ZrC (space group Fm-3m), dissolved Sb, rich limits set by the pure elements or spontaneous vacancies, ignoring other compounds by optB86b-vdW on r²SCAN geometries (remark: the same calculation in r2SCAN missed its lab check; this route is in doubt) -> equilibrium activation energy Q for diffusion via Zr vacancies in the Zr-rich limit, measured from its lowest-energy site 12.12 eV, activation energy for Zr-vacancy-mediated diffusion at equilibrium under C-rich conditions, referenced to the most stable site 9.05 eV
orthorhombic ZrSi2 (space group Cmcm), dissolved W, element-rich limits at μi = μi(pure element) or where a vacancy formation energy reaches zero, other compounds neglected by r²SCAN (remark: this method missed its lab check; this route is in doubt) -> equilibrium activation energy Q for diffusion via Zr vacancies in the Zr-rich limit, measured from its lowest-energy site 8.46 eV, activation energy for Zr-vacancy-mediated diffusion at equilibrium under Si-rich conditions, referenced to the most stable site 5.88 eV